Computed values

formula	symmetry	functional	result
NaErP4O12	#14	r2SCAN	electron mass (at 3° from a) 0.52 m_e; electron mass (along b) 0.54 m_e; electron mass (at 3° from the normal to the ab plane) 0.55 m_e
La2O2Se	#164	r2SCAN	bulk over shear modulus 1.93; longitudinal sound speed 5.15 km/s; transverse sound speed 2.85 km/s; mean sound speed 3.17 km/s; Debye temperature 344 K; minimum lattice thermal conductivity 0.80 W/(m K)
Y3VCo8	#160	r2SCAN	states at the Fermi level per eV per atom of its element (Y 4d) 0.55; states at the Fermi level per eV per atom of its element (V 3d) 1.59; states at the Fermi level per eV per atom of its element (Co 3d) 0.79
Cr2W3O12	#148	r²SCAN+U	electron mass (in the ab plane) 15 m_e; electron mass (along c) 29 m_e